Computed values

With r²SCAN+rVV10, we obtain for SnO(001) covered by tetragonal HfO2(100) a work of separation per unit area of 0.466 J/m^2, a closest atomic contact across the interface of 3.19 Å and an interface dipole of 0.0978 eV.

With r²SCAN+rVV10, we obtain for BaMg2Sb2(0001) covered by cubic HfO2(111) a work of separation per unit area of 0.837 J/m^2, a closest atomic contact across the interface of 1.98 Å and an interface dipole of -0.303 eV.

Calculations on I4/mmm Ca4As2O(001) on R-3m Ca2AsI(10-14) with r²SCAN+rVV10 yield a work of separation per unit area of 1.13 J/m^2, a closest atomic contact across the interface of 2.82 Å and an interface dipole of -0.512 eV.

With r²SCAN+rVV10, we obtain for Cu(111) covered by VB(010) a work of separation per unit area of 4.14 J/m^2, a closest atomic contact across the interface of 2.05 Å and a V_CPD of 0.413 eV.

Calculations on Pd7Se4(100) covered by Au(111) with r²SCAN+rVV10 yield a work of separation per unit area of 1.84 J/m^2, a closest atomic contact across the interface of 2.65 Å and a V_CPD of 0.331 eV.

With r²SCAN+rVV10, we obtain for CaPtO3(011) covered by In4Sn3O12(01-1) a work of separation per unit area of 2.11 J/m^2, a closest atomic contact across the interface of 1.96 Å and an interface dipole of -0.557 eV.

With r²SCAN+rVV10, we obtain for BaSnO3(100) covered by TiCoSb(100), lattice match 2 a work of separation per unit area of 2.29 J/m^2, a closest atomic contact across the interface of 1.84 Å and an interface dipole of 0.255 eV.

Calculations on AgI(100) covered by CaO(100) with r²SCAN+rVV10 yield a work of separation per unit area of 0.457 J/m^2, a closest atomic contact across the interface of 2.27 Å and an interface dipole of -1.51 eV.

Calculations on C2/c SrSiO3(100) on Fm-3m K2S(110), fit 2 with r²SCAN+rVV10 yield a work of separation per unit area of 0.831 J/m^2, a closest atomic contact across the interface of 2.55 Å and an interface dipole of -0.457 eV.

With r²SCAN+rVV10, we obtain for BaMgF4(010) covered by BiFeO3(11-20) a work of separation per unit area of 0.815 J/m^2, a closest atomic contact across the interface of 2.32 Å and an interface dipole of 0.284 eV.

With r²SCAN+rVV10, we obtain for TiNiSn(110) covered by GaAs(110) a work of separation per unit area of 2.59 J/m^2, a closest atomic contact across the interface of 2.33 Å and an interface dipole of 0.0455 eV.

With r²SCAN+rVV10, we obtain for trigonal SiO2(01-11) covered by LuN(100) a work of separation per unit area of 1.69 J/m^2, a closest atomic contact across the interface of 1.71 Å and an interface dipole of -1.47 eV.